Simulation summary

the gas-phase dissociative electron attachment e⁻ + PH3 → PH2 + H⁻ by B2GP-PLYP-D3(BJ)//ωB97X-D3(BJ) (remark: not checked against measurements) => thermochemical threshold Eth(0 K) 2.87 eV
gas-phase dissociative ionization e⁻ + BMe2(AsH3) → BMe(AsH3)⁺ + CH3 + 2 e⁻ by PBE0-D3(BJ)//ωB97X-D3(BJ) (remark: not checked against measurements; the neutral has a lower form) => thermochemical threshold Eth(0 K) 10.13 eV
gas-phase dissociative electron attachment e⁻ + Ir(acac)2 → Ir(acac)⁻ + acac, acac: acetylacetonato by ωB97M-V//ωB97X-D3(BJ) (remark: not checked against measurements; a ground state's spin is unsure) => thermochemical threshold Eth(0 K) 4.32 eV
gas-phase dissociative ionization e⁻ + Te(iPr)Cl → Te(iPr) + Cl⁺ + 2 e⁻ by r2SCAN-D4//ωB97X-D3(BJ) (remark: not checked against measurements; a structure keeps a stray imaginary mode) => thermochemical threshold Eth(0 K) 15.72 eV
electron-impact ion-pair formation from gas-phase H2Se giving SeH⁺ and H⁻ by ωB97M-V//ωB97X-D3(BJ) (remark: not checked against measurements) => thermochemical threshold Eth(0 K) 12.27 eV
EI fragmentation Ru(PF3)4 + e⁻ → [PF3]⁺ + Ru(PF3)3 + 2e⁻ (gas phase) by B2GP-PLYP-D3(BJ)//ωB97X-D3(BJ) (remark: not checked against measurements; a ground state's spin is unsure) => thermochemical threshold Eth(0 K) 13.27 eV
gas-phase dissociative ionization e⁻ + Cu(hfac)(vtms) → Cu(vtms)⁺ (rearranged) + hfac + 2 e⁻, hfac: hexafluoroacetylacetonato, vtms: vinyltrimethylsilane by PBE0-D3(BJ)//ωB97X-D3(BJ) (remark: not checked against measurements) => thermochemical threshold Eth(0 K) 10.51 eV
process e⁻ + GeCl3(NC4H8) → GeCl3⁻ + NC4H8 (DEA, gas phase), ligand: pyrrolidino by ωB97M-V//ωB97X-D3(BJ) (remark: not checked against measurements) => thermochemical threshold Eth(0 K) -0.84 eV
process e⁻ + MoO2Cl2(AsH3) → MoO2Cl2⁻ + AsH3 (DEA, gas phase) by PBE0-D3(BJ)//ωB97X-D3(BJ) (remark: not checked against measurements) => thermochemical threshold Eth(0 K) -2.50 eV
gas-phase dissociative ionization e⁻ + Si(vinyl)Cl2 → SiCl2⁺ + C2H3 + 2 e⁻ by ωB97M-V//ωB97X-D3(BJ) (remark: not checked against measurements) => thermochemical threshold Eth(0 K) 11.86 eV
gas-phase dissociative ionization e⁻ + Mo(vinyl)F5 → MoF5⁺ + C2H3 + 2 e⁻ by ωB97M-V//ωB97X-D3(BJ) (remark: not checked against measurements) => thermochemical threshold Eth(0 K) 11.51 eV
gas-phase DEA channel GeCl2(py) + e⁻ → Cl⁻ + GeCl(py), py: pyridine by PBE0-D3(BJ)//ωB97X-D3(BJ) (remark: not checked against measurements) => thermochemical threshold Eth(0 K) 0.43 eV
the gas-phase dissociative electron attachment e⁻ + SiCl2(C2H4) → SiCl(C2H4)⁻ + Cl by r2SCAN-D4//ωB97X-D3(BJ) (remark: not checked against measurements) => thermochemical threshold Eth(0 K) 2.38 eV
the gas-phase dissociative ionization e⁻ + MoOCl(NEtMe) → MoO(NEtMe)⁺ + Cl + 2 e⁻ by B2GP-PLYP-D3(BJ)//ωB97X-D3(BJ) (remark: not checked against measurements; a ground state's spin is unsure) => thermochemical threshold Eth(0 K) 11.49 eV
the gas-phase dissociative ionization e⁻ + SnH2Me2 → SnH2Me + CH3⁺ + 2 e⁻ by PBE0-D3(BJ)//ωB97X-D3(BJ) (remark: not checked against measurements) => thermochemical threshold Eth(0 K) 12.86 eV
the gas-phase dissociative ionization e⁻ + GeH(SiH3) → GeH + SiH3⁺ + 2 e⁻ by ωB97M-V//ωB97X-D3(BJ) (remark: not checked against measurements) => thermochemical threshold Eth(0 K) 10.40 eV